Simulation summary

At the rev-vdW-DF2 level, solid Ga(C7H11N2)(Me)2 (C7H11N2 has SMILES CN(C)Cc1ccc[n-]1) (hypothetical P21/c molecular crystal with 4 formula units in the primitive cell, packing taken from the Al analog) (remark: this method missed its lab check on differences between like compounds; this functional's sublimation energies depend on the pseudopotentials) shows an electronic energy change on sublimation (no vibrational terms) of 94.9 kJ/mol, a sublimation enthalpy at 298 K, estimated as the static lattice energy magnitude minus 2RT of 89.9 kJ/mol, a cohesive energy of the crystal relative to unrelaxed molecules of 97.5 kJ/mol and a ΔE_intra (crystal conformation → relaxed gas-phase conformation) of -2.7 kJ/mol.